Simulation summary

Crystal & System & Functional & Remark & Result \\
\hline
TiO2 (anatase) & pseudomorphic (112) layer, biaxial strain ε_∥ = 0%, I41/amd, indexed on the ideal anatase cell with b ≥ a & r2SCAN+rVV10 & this method missed its lab check; r2SCAN+rVV10 missed a lab check of how strain shifts anatase's soft mode & soft phonon frequency for polarization along a 239 cm⁻¹; soft-mode frequency along the b axis 239 cm⁻¹; polar soft-mode frequency ω_SM along c 340 cm⁻¹; soft-mode share of the a-axis lattice permittivity 0.41; soft-mode share of the b-axis lattice permittivity 0.41; fractional soft-mode contribution to ε_ion along c 1 \\
Pca2_1 Hf0.5Zr0.5O2 (001) slab in vacuum (4 cation layers) & [001] polar axis, Hf and Zr on alternating atomic planes, pristine surfaces identified by the unrelaxed slab's polarization & LDA on r2SCAN+rVV10 geometries & not checked against measurements & parent-crystal ΔE vs. bulk monoclinic (P21/c) 43.9 meV per cation \\
gas-phase reaction Mo(CO)5 + Si(NH2)4 → MoH(NHSi(NH2)3)(CO)5 & second reactant: a molecular model of an amino group; surface modeled: silicon nitride & PBE0-D3(BJ)//ωB97X-D3(BJ) & not checked against measurements & singlet TS enthalpy relative to isolated reactants (T = 298 K) 96.6 kJ mol⁻¹ \\
Σ3 (10-10) twin boundary in corundum Al2O3 & - & HSE06 hybrid DFT & from thin grains and few k-points, so it can be tenths of an eV off & theoretical band gap 7.66 eV; highest occupied level relative to the bulk valence band maximum 0.49 eV; lowest unoccupied level relative to the bulk conduction band minimum -0.01 eV \\